DFT results

HSE06 hybrid DFT predicts that vanadium at the germanium position in tetragonal germanium(IV) oxide (charge 0, spin 1/2, about D2h symmetry, nucleus: Ge with 6 O at 1.87 to 1.91 Å, 3.44 Å from the atom with the most spin, mean of 4 alike) has a nuclear quadrupole coupling constant CQ of ⁷³Ge of 17.6 MHz, an asymmetry parameter of the electric-field-gradient (EFG) tensor of 0.66 and an integrated spin magnetization in the atom's Voronoi volume of 0.000 electrons.